[r²SCAN] In at the coincidence interface of Cu(111) with Ru(0001), substituting on the most open Cu site, one solute atom per 0.72 nm², matched at 13:12 surface cells, rotated by 16.1°, Ru strained by -2.7% and -2.7% (remark: not checked against measurements; an idealized interface, with no sites tried inside the Ru): segregation energy from a substitutional site in bulk Cu (negative if bound) = -0.18 eV
[r²SCAN] Co at the Σ11 (332)[1-10] symmetric tilt grain boundary in fcc Cu, substituting for Cu 3.3 Å from the boundary plane, one solute atom per 1.20 nm² (remark: this method missed its lab check): segregation energy from a substitutional site in bulk Cu (negative if bound) = 0.00 eV
[RPBE] platinum at the coincidence-lattice interface of copper (111) with the (0001) face of β-phase Si3N4, one solute atom per 0.50 nm², matched at 9:1 surface cells, rotated by 0°, Si3N4 strained by -0.3% and -0.3% (remark: not checked against measurements; an idealized interface, with no sites tried inside the Si3N4): segregation energy from a substitutional site in bulk Cu (negative if bound) (most stable site) = -0.16 eV
[r²SCAN] Zn at the coincidence interface of Cu(111) with Si-terminated 3C-SiC(111), one solute atom per 0.72 nm², matched at 13:9 surface cells, rotated by 13.9°, SiC strained by -1.4% and -1.4% (remark: not checked against measurements; an idealized interface, with no sites tried inside the SiC): segregation energy from a substitutional site in bulk Cu (negative if bound) (most stable site) = 0.00 eV